Simulation summary

Within PBEsol, Si6GeC5 [C2] is found to have an average bond length from Ge to its 4 closest atoms of 2.172 Å and an average bond length from C to its 4 closest atoms of 1.870 Å.
PdNiGe2 [Pmn21] was studied in PBEsol, where its average volume per atom equals 14.5 Å^3/atom.
PtSeTe [P-3m1] was studied in PBE, where its average DOS within approximately ±0.2 eV of the Fermi level equals 0.383 states/eV per atom.
Within PBE, a (0001)-oriented surface of D019 WCo3 [#194] (8.2-Å-thick slab) is found to have a total magnetic moment per atom of 0.33 μB per atom.